Computed values

At the HSEsol level, CO2 (space group P6222) (6 GPa) shows a computed energy gap of 8.5 eV.

At the DFT-LDA level, rock-salt LaP (space group Fm-3m) (remark: doubtful) shows a density of states within about 0.2 eV of the Fermi energy of 0.133 states/eV per atom.

At the DFT (PBE) level, Ga2AlAs3 (space group P3m1) shows an atomic volume of 24 Å³/atom.

According to PET-OMAD-S (machine-learned potential), Lu2ScIn9 (space group P-3m1) has a c44 of 21.28 GPa, a VRH Poisson's ratio of 0.336, a longitudinal sound speed in the polycrystalline material of 3.275 km s⁻¹, a polycrystalline transverse sound velocity of 1.627 km s⁻¹ and a Debye temperature (elastic) of 191.7 K.